Computed values

O on P's site in zinc-blende InP in F-43m was studied in DD-RSH-CAM (remark: not converged with the cell's size; this method missed its lab check), where its (1+/0) defect level above the top of the valence band equals 0.97 eV, its (1+/0) defect level below the bottom of the conduction band equals 0.49 eV, its (0/1-) defect level above the top of the valence band equals 1.30 eV and its (0/1-) defect level below the bottom of the conduction band equals 0.15 eV.
one N atom replacing one O atom in a-InGaZnO4 (mean over 3 sites with 3 In + 1 Ga around the replaced O) was studied in HSE06 (remark: a learned potential made the glass; not checked against measurements, and a related check on crystals missed), where its (1+/1-) defect level above the top of the valence band equals 1.53 eV.